Task: estimate the r2SCAN+rVV10 result for planar-constrained hexagonal h-Al$_{0.67}$Sc$_{0.33}$N with 16.7% of the cations replaced by Y (fully relaxed Al$_{24}$Sc$_{16}$Y$_{8}$N$_{48}$ supercell, one special quasi-random structure).
Answer: effective coordination of N atoms 4.2 and average bond length of N 2.061 Å

Task: estimate the LAK result for B82-AlZr$_{2}$ [P6$_{3}$/mmc] (cell and coordinates from the r²SCAN meta-GGA).
Answer: ρ₀λ product along a (constant mean free path approximation) 16.1 ×10⁻¹⁶ Ω m², c-axis ρ₀λ figure of merit in the constant-mean-free-path approximation 9.36 ×10⁻¹⁶ Ω m² and ρ·λ (constant-MFP model, with ρ taken as 3/Tr σ) 13.0 ×10⁻¹⁶ Ω m²

Task: estimate the PBEsol result for the Si adatom on Rh/Si-terminated MnP-type RhSi(101) (top atoms shifted to the lowest form found in the cut's own cell) (remark: not checked against measurements).
Answer: effective formation energy with chemical potentials set by the stoichiometric bulk crystal at 300 °C 1.01 eV

Task: estimate the LDA on r2SCAN+rVV10 geometries result for w-ZnO with a 180° domain wall on (31$\bar{4}$0) (kinked IDB*, kink spacing 3½ cells, migrating by kink motion, +2% biaxial strain perpendicular to the polar axis) (remark: not checked against measurements).
Answer: domain-wall energy 180.1 mJ/m² and Peierls energy barrier for one-step translation of the whole domain wall 52.2 mJ/m²

Q: What does B2GP-PLYP-D3(BJ)//ωB97X-D3(BJ) give for gaseous FeOF (name: fluorooxoiron) (remark: not checked against measurements; the double hybrid and the other functionals disagree; a ground state's spin is unsure; spin-contaminated; an electronic state is unsure)?
A: The adiabatic ionisation energy is 11.59 eV.

Q: What does r2SCAN+rVV10 give for TiCl$_{4}$ adsorbed on the clean Pt(111) surface (coverage 0.94 × 10¹⁴ cm⁻², molecular state) (remark: the program warned about an electronic state)?
A: The min. d(Ti–Pt), adsorbate Ti to surface Pt is 2.36 Å, the min. d(Cl–Pt), adsorbate Cl to surface Pt is 2.39 Å and the maximum change in Ti–Cl bond length upon adsorption is 0.255 Å.

Q: What does transition-state theory on r2SCAN+rVV10 give for the reaction RuO4 → RuO3* + O* at a full inhibitor layer of N,N-dimethylaniline (bound by PhNMe2 → C8H10N* + ½ H2; 2.2 per nm²), less one molecule per cell, on bare TiN(100) slab (1.78 nm² periodic slab, gas held at 10 Pa) (remark: not checked against measurements; from a constrained structure, not a true saddle; its electronic state is in doubt; other bonds change too; with estimated vibrations)?
A: The lg(r$_{net}$ / s⁻¹) per site, competing pathways excluded, T = 150 °C is 4.3, the lg(r$_{net}$ / s⁻¹) per site, competing pathways excluded, T = 250 °C is 4.3 and the lg(r$_{net}$ / s⁻¹) per site, competing pathways excluded, T = 350 °C is 4.2.

Task: estimate the rev-vdW-DF2 result for Bi on B's site in free-standing monolayer h-BN.
Answer: stable defect charge q (E$_{F}$ = midgap) 0.00 e